Simulation summary

- the reaction N2H4* → NH2NH* + H* on Ir(111) precovered with 7.8 NH per nm², 1.03 nm² cell: rev-vdW-DF2 (remark: this method missed its lab check on clean surfaces' barriers) ΔΔE_TS (covered − clean, each vs. gas phase) 1.16 eV
- the reaction MoCp(CO)2(NO)* → MoCp(CO)(NO)* + CO* on Mo(110) precovered with 11.4 O per nm², 1.75 nm² cell: optB88-vdW//rev-vdW-DF2 (remark: the same calculation in rev-vdW-DF2 missed its lab check on clean surfaces' barriers; the layer has a lower arrangement that the search missed; the barrier may be too high, as the path starts above the reactants' lowest state; the layer rearranges into a higher form than its reference, and a lower one may exist; the clean surface's cell may differ in width) ΔΔE_TS (covered − clean, each vs. gas phase) 3.63 eV
- reaction RhCp(CO)2* → Rh(CO)2* + (Cp)* on Rh(111) precovered with 5.1 H per nm², slab cell with a surface area of 1.57 nm²: optB88-vdW//rev-vdW-DF2 (remark: the same calculation in rev-vdW-DF2 missed its lab check on clean surfaces' barriers; only an estimate, as no saddle converged; DFT didn't follow the whole path; the clean surface's value is doubtful; it binds differently on the clean surface) ΔΔE_TS (covered − clean, each vs. gas phase) 0.17 eV
- SiH₃CH₃(a) → SiH₂CH₃(a) + H(a) on Si-terminated t-MoSi₂(112) predosed to a coverage of 14.5 F atoms/nm², slab cell with a surface area of 1.24 nm²: rev-vdW-DF2 (remark: this method missed its lab check on clean surfaces' barriers; the layer has a lower arrangement that the search missed; the surface itself rearranges; the layer rearranges into a higher form than its reference, and a lower one may exist; may include a further rebuilding of the surface; it binds differently on the clean surface) ΔΔE_TS (covered − clean, each vs. gas phase) 0.52 eV
- reaction Cu(dmap)2* → Cu(dmap)* + dmap* on Al-terminated θ-CuAl2(001) precovered with 1.1 dmap per nm², 1.83 nm² cell, dmap: 1-dimethylamino-2-propoxide: optB88-vdW//rev-vdW-DF2 (remark: the same calculation in rev-vdW-DF2 missed its lab check on clean surfaces' barriers; the surface itself rearranges; it binds differently on the clean surface) ΔΔE_TS (covered − clean, each vs. gas phase) 0.28 eV
- dissociation of adsorbed HCOOH into adsorbed HCOO and H on Ru(0001) at an EtCp precoverage of 1.3 nm⁻², slab cell with a surface area of 1.59 nm²: RPBE//rev-vdW-DF2 (remark: the clean surface's cell may differ in width) ΔΔE_TS (covered − clean, each vs. gas phase) 0.17 eV
- elementary step SiH₃N(CH₃)₂* → SiH₂N(CH₃)₂* + H* on the Si-terminated (111) surface of CoSi₂ at a preadsorbed Si coverage of 16.1 nm⁻², slab cell with a surface area of 1.12 nm²: rev-vdW-DF2 (remark: this method missed its lab check on clean surfaces' barriers; the clean surface was searched harder than the layer; the clean surface's value is doubtful; it binds differently on the clean surface) ΔΔE_TS (covered − clean, each vs. gas phase) 0.26 eV
- SiHCl₃* → SiCl₃* + H* on O-precovered Co/Si-terminated CoSi(100) (7.7 O/nm²), slab cell with a surface area of 1.17 nm²: RPBE//rev-vdW-DF2 (remark: the layer has a lower arrangement that the search missed; the surface itself rearranges; counts from the reactant's rearranged layer; the barrier may be too low, as DFT didn't follow the whole path; it binds differently on the clean surface; the clean surface's value is doubtful) ΔΔE_TS (covered − clean, each vs. gas phase) 0.83 eV